RPBE on r²SCAN+rVV10 geometries run on short-circuited W(110)/Hf0.5Zr0.5O2(001)/W(110) capacitor with a polar Pca2_1 film, 8 cation planes thick, ordered alloy, bcc W strained to fit the film, abrupt single-domain model, polarization counted from cubic fluorite, with 1/6 O removed for each outermost cation at its top interface, at the bottom electrode (remark: the same calculation in r2SCAN+rVV10 missed its lab check; includes any change in the interface's bonding) finished: change in electron Schottky barrier height on polarization reversal (P away from minus toward the electrode) = -0.46 eV